Simulation summary

Calculations on MgMnGa<sub>4</sub>Se<sub>8</sub> (C2, no. 5) with r2SCAN+rVV10 yield an avg. Bader vol. (Mg) of 6.8 Å^3, an avg. Bader vol. (Mn) of 15.3 Å^3, an avg. Bader vol. (Ga) of 14.5 Å^3 and an avg. Bader vol. (Se) of 33.5 Å^3. Calculations on KLiZnO<sub>2</sub> (C2/m, no. 12) with r2SCAN yield an avg. Bader vol. (K) of 17.9 Å^3, an avg. Bader vol. (Li) of 2.8 Å^3, an avg. Bader vol. (Zn) of 11.1 Å^3 and an avg. Bader vol. (O) of 15.8 Å^3. Calculations on La<sub>6</sub>As<sub>5</sub>Te (C2/m, no. 12) with r2SCAN+rVV10 yield an avg. Bader vol. (La) of 23.2 Å^3, an avg. Bader vol. (As) of 36.2 Å^3 and an avg. Bader vol. (Te) of 40.7 Å^3. Calculations on Pd<sub>3</sub>Cu<sub>4</sub>Ag (I4/mmm, no. 139) with r2SCAN yield an avg. Bader vol. (Pd) of 15.9 Å^3, an avg. Bader vol. (Cu) of 11.2 Å^3 and an avg. Bader vol. (Ag) of 15.4 Å^3. With r2SCAN, we obtain for Sc<sub>4</sub>CuC<sub>2</sub>S (P-6m2, no. 187) an avg. Bader vol. (Sc) of 10.2 Å^3, an avg. Bader vol. (Cu) of 24.1 Å^3, an avg. Bader vol. (C) of 18.2 Å^3 and an avg. Bader vol. (S) of 23.2 Å^3. Calculations on Au<sub>6</sub>Sn<sub>2</sub>Ge (C2/m, no. 12) with r2SCAN yield an avg. Bader vol. (Au) of 22.4 Å^3, an avg. Bader vol. (Sn) of 20.0 Å^3 and an avg. Bader vol. (Ge) of 15.4 Å^3. Calculations on NaLiHSiB<sub>3</sub>O<sub>8</sub> (P2<sub>1</sub>/c, no. 14) with r2SCAN yield an avg. Bader vol. (Na) of 9.1 Å^3, an avg. Bader vol. (Li) of 3.0 Å^3, an avg. Bader vol. (H) of 2.1 Å^3, an avg. Bader vol. (Si) of 2.8 Å^3, an avg. Bader vol. (B) of 1.3 Å^3 and an avg. Bader vol. (O) of 15.8 Å^3. Calculations on ZrSn<sub>2</sub>F<sub>8</sub> (C2/m, no. 12) with r2SCAN+rVV10 yield an avg. Bader vol. (Zr) of 9.9 Å^3, an avg. Bader vol. (Sn) of 22.4 Å^3 and an avg. Bader vol. (F) of 16.0 Å^3.